When the aqueous oxidation of the Ga-As bond of Ga(OH)2(H2O)-AsH2 (a cluster model of GaAs) by Br2 (3 further explicit waters, etchant at 1 mol/L, multistep oxidation) is calculated with LC-ωPBE-D3(BJ)/SMD//B3LYP-D4 (remark: this method missed its lab check; includes the metal's uptake of water; the metal may hold too few waters), the free energy of the first intermediate with respect to the isolated reactants, after oxidant splitting with the bond intact and no new non-aqua group on the metal, 25 °C is -162.1 kJ/mol.